At the MACE-MPA-0 (machine-learned potential) level, a neutral V_Sb center (site 1 of 8) in ordered In0.25Ga0.75Sb (R3m) (relative to the pure elements, supercell of 48 atoms) shows a formation energy of 2.31 eV.
At the r²SCAN+D4 level, an O_N center (next to 2 Ga and 2 In) in ordered In0.25Ga0.75N (Pmm2) (substitution level 1/16) (remark: doubtful) shows a substitution energy of -1.51 eV.
According to SOGGA11-X, F substituting for O (site 1 of 6) in TaNbO5 (C2) (1 in 30) has a calculated widest gap near the Fermi level of 3.288 eV, a calculated gap between filled and empty levels of 3.201 eV, a net spin moment of the cell of 1 μB and a largest spin moment on one atom of 0.756 μB.
At the vdW-DF2 level, Nb2C (P-3m1) shows a density of states within about 0.4 eV of the Fermi level of 0.526 states/eV per atom.